Computed values

Cd₂Cr₄O₉F₂ in C2/m was studied in r2SCAN, where its maximum spin magnetic moment on a single atom equals 2.670 Bohr magnetons.